First-principles data

Rb3U3SnSe8 (R-3m)
functional: r²SCAN+rVV10
total magnetic moment per atom: 0.47 μ_B/atom

Mg2VNi3Bi3 (Cc)
functional: r2SCAN
average QTAIM charge of Mg: 1.59 e
average QTAIM charge of V: 1.04 e
average QTAIM charge of Ni: -0.84 e
average QTAIM charge of Bi: -0.56 e

Ni3Rh7 (C2/m)
functional: r2SCAN
average volume per atom: 13.0 Å³ per atom

Sc2Cu2In (P4/mbm)
functional: r2SCAN
elastic shear modulus: 49.6 GPa
elastic modulus: 126 GPa
Poisson ratio: 0.27
crystallographic density D_x: 6.16 g/cm^3
bulk modulus (K): 93.1 GPa
A_U: 0.34